First-principles data

diffusion of the Al self-interstitial along the Σ9 (221)[1-10] symmetric tilt grain boundary in CsCl-type RuAl by PBEsol (remark: not checked against measurements; a path might leave an antisite behind; may depend on the cell's width; the defect's lowest form includes an antisite, and might come apart) → migration barrier along the easiest direction, referenced to bulk 2.30 eV, migration barrier in the easiest direction minus the bulk's, plus the segregation energy -2.97 eV